Calculated properties

Task: estimate the rev-vdW-DF2 result for the band of the antisymmetric N-H stretch of hydrogen-bonded NH2 bonded to Si (one mode per cell) at the reacting site after the step N-H* + Hf(NEtMe)4 → N-Hf(NEtMe)3* + HNEtMe on α-cristobalite SiO2(101) surface with 4.9 NH2/nm² (1.6 nm² per periodic cell) (remark: one of several forms of this termination; the product may have lower forms).
Answer: mean length of the bonds involved in the stretch 1.024 angstrom

Task: estimate the r²SCAN+rVV10 result for the band of the symmetric Si-H stretch of SiH3 bonded to Si (one mode per cell) at the reacting site after the step SiH4(g) → SiH3* + H* (at an adatom and the nearest rest atom (bare Si and bare Si)) on clean Si(111)-2×2 with adatoms (1.5 nm² per periodic cell) (remark: the product may have lower forms).
Answer: mean length of the bonds involved in the stretch 1.487 angstrom and Cartesian IFC between the bonded atoms in the bond direction 16.5 eV/Å²

Task: estimate the DFT (PBEsol) result for the band of the C-H stretch of CH3 bonded to C (the 3rd highest in wavenumber of 3 such; one mode per cell) at the reacting site after the step Hf(NEtMe)4 → Hf(NEtMe)3* + NEtMe* on clean β-Si3N4(0001) slab (1.5 nm² per periodic cell) (remark: the product may have lower forms).
Answer: mean length of the bonds involved in the stretch 1.121 angstrom